Simulation summary

compound  system  theory  remark  result
free-standing ZrO$_{2}$ slab (parent phase: monoclinic P21/c, orientation: (100), cation layers: 6)  substitutional NH on O sites, 2 per side per 28 Å² cell  HSE06 on r2SCAN+rVV10 geometries  not checked against measurements  surface energy γ (mean of both faces, relative to the crystal and free NH3 and H2O at 0 K) 2.58 J m-2; energy measured from bulk monoclinic (P21/c) and reservoirs of free NH$_{3}$ and H$_{2}$O at 0 K 742.7 meV per cation; energy of reaction of the bare film with NH$_{3}$ to release H$_{2}$O, per O replaced by NH (exothermic if negative) 0.824 eV
free-standing (100) slab of antipolar orthorhombic (Pbca) HfO$_{2}$ with 6 cation layers  indexing cell 10.0 Å × 5.2 Å × 5.0 Å, H$_{2}$O uptake of 4 per 26 Å² per side  HSE06 on r2SCAN+rVV10 geometries  the same calculation in r2SCAN+rVV10 missed its lab check  surface energy γ (mean of both faces, relative to the crystal and free H2O at 0 K) -0.64 J m-2; [E(slab + n H$_{2}$O) − E(bare slab) − n E(H$_{2}$O)]/n -1.064 eV
freestanding rutile-type TiO$_{2}$ (P42/mnm) nanosheet with (110) faces and a thickness of 4 cation layers  2×1 slab, coverage of 4 H$_{2}$O per 38 Å² on each face  r2SCAN+rVV10  this method missed its lab check  surface energy γ (mean of both faces, relative to the crystal and free H2O at 0 K) -0.70 J m-2; [E(slab + n H$_{2}$O) − E(bare slab) − n E(H$_{2}$O)]/n -0.919 eV
free-standing Hf$_{0.5}$Zr$_{0.5}$O$_{2}$ slab (parent phase: monoclinic P21/c, orientation: (001), cation layers: 8)  lateral cell dimensions optimized, areas counted as cut, Hf and Zr on alternating atomic planes, nothing adsorbed  one-shot HSE06 on r2SCAN+rVV10 orbitals and geometries  not checked against measurements  surface energy γ (mean of both faces) 1.38 J m-2; excess energy over the monoclinic bulk crystal (space group P21/c) 286.9 meV per cation; energy of the parent bulk crystal relative to the bulk monoclinic (P21/c) phase 0.1 meV per cation